First-principles data

crystal & space group & case & theory & remark & result \\
\hline
tetragonal SrCdCl$_{4}$ & I4$_{1}$/a, No. 88 & - & r2SCAN & - & lattice contribution to the thermal conductivity at 300 K, maximized over direction (Boltzmann equation, r2SCAN functional) 0.79 W/mK \\
orthorhombic CuGePS & Pca2$_{1}$, No. 29 & - & r2SCANh & - & formation energy from the elements -0.3 eV per atom \\
MgSb4Se7 & P-3m1 & temperature: 900, bands: hse06, carriers: holes, doping: 19 & phonons at Γ and the response to a field (r2SCAN+rVV10) & - & AMSET input static dielectric constant ε$_{0}$ 88.1; effective energy of the polar optical phonons 23 meV \\
monoclinic SrZnMoF$_{7}$ & P2$_{1}$/c, No. 14 & - & r2SCAN & - & theoretical band gap 3.0 eV \\
Mg2CdBi2 & P3m1 & - & r2SCAN+rVV10 & - & theoretical band gap 0.0 eV \\
orthorhombic Ba$_{2}$AuCd$_{5}$ & Amm2, No. 38 & - & r2SCAN & - & net spin moment 0.0 Bohr magnetons per atom \\
tetragonal BaLa$_{2}$PtO$_{5}$ & P4/mbm, No. 127 & temperature: 300, mass of: Ba, mass: 40.0 & Boltzmann equation in r2SCAN, with Ba's mass set to 40 & - & Tr(κ$_{ph}$)/3 at T = 300 K from the phonon Boltzmann equation at the r2SCAN level, with one atomic species assigned a different mass 2.75 W/mK; lattice thermal conductivity along the most conductive direction at 300 K (BTE, r2SCAN, atomic mass of one element changed) 3.16 W/mK; lattice thermal conductivity along the least conductive direction at 300 K (BTE, r2SCAN, one element's atomic mass modified) 2.55 W/mK; κ$_{lat}$ anisotropy ratio (max/min) at 300 K from the r2SCAN phonon BTE with mass substitution on a single element 1.24; isotopically pure average lattice thermal conductivity at 300 K (r2SCAN, BTE, one element's mass changed) 2.76 W/mK; mean relative phonon linewidth at 300 K (BTE, r2SCAN, one element's mass changed) 3.20 % \\
TiV2 & I4/mmm & - & PBEsol & - & calculated density 5.85 g/cc; energy above the convex hull of competing phases 42 meV/atom; density of states at the Fermi level 1.48 per eV per atom \\
orthorhombic Y$_{3}$GaO$_{6}$ & Cmc2$_{1}$, No. 36 & along: 0 1 0 & r2SCAN+rVV10 & - & theoretical tensile strength 16.5 GPa; ε at σ$_{max}$ in tension 16 % \\
C14 YMg2 & P63/mmc & - & r2SCAN & - & r2SCAN resistivity of a square wire of width 8 nm at 300 K, including any spin-orbit correction 55.9 uOhm cm; τ$_{Drude}$ (300 K, r2SCAN, SOC-corrected where applicable) 10.8 fs; phonon-limited resistivity at 77 K from the Ziman formula (r2SCAN, including any spin-orbit correction) 7.47 uOhm cm; unscreened free-carrier plasma energy (r2SCAN meta-GGA, any SOC correction included) 3.30 eV; r2SCAN phonon-limited temperature coefficient of resistivity α at 300 K with any correction for spin-orbit coupling 0.355 % per K; maximum-to-minimum directional resistivity ratio from r2SCAN with any spin-orbit coupling correction 1.25 \\
trigonal cobalt(II) antimonate & P$\bar{3}$1m, No. 162 & - & Boltzmann equation in r2SCAN+U & without scattering by spins & ratio of maximum to minimum directional lattice thermal conductivity at 300 K from the Boltzmann transport equation with r2SCAN+U 1.46; minimum over directions of the lattice thermal conductivity κ$_{l}$ at 300 K from Boltzmann transport using r2SCAN with a Hubbard U correction 9.30 W/mK; average lattice thermal conductivity at 300 K (r2SCAN+U) 12.1 W/mK \\
orthorhombic Mg$_{3}$ReN$_{4}$ & Pmn2$_{1}$, No. 31 & - & r2SCAN & - & formation energy from the elements -0.8 eV per atom \\
YMnIr & Imma & - & r2SCAN & - & shear modulus μ 57 GPa; Young's modulus of elasticity 148 GPa \\
ScMg2Al & Pmmm & - & r2SCAN, quasi-harmonic to first order & - & direction-averaged linear expansion coefficient α$_{L}$(300 K) computed with the r2SCAN functional 15.3 ppm/°C; linear thermal expansivity α averaged from 300 K to 1000 K using the r2SCAN meta-GGA 16.5 ppm/°C; r2SCAN Grüneisen parameter γ at 300 K 1.398; constant-volume thermal pressure coefficient at 300 K from the r2SCAN functional 2.61 MPa/K \\
rhombohedral Lu$_{6}$WO$_{12}$ & R$\bar{3}$, No. 148 & - & HSE06 & - & theoretical direct gap E$_{g}$^dir 4.42 eV \\
rhombohedral BiAlO3 & R3c & - & PBEsol, with HSE06's band energies & - & μ(m*$_{DOS}$/m$_{0}$)^(3/2) for electrons 73 cm2/V·s; electron mobility along the c axis 61 cm2/V·s \\